When YScAlN3 (P2/c) (2 + 2 superlattice) is calculated with GGA-PBEsol (remark: doubtful: the gap is so narrow that the bands may be inverted), the conduction-band effective mass is 0.27 m_e.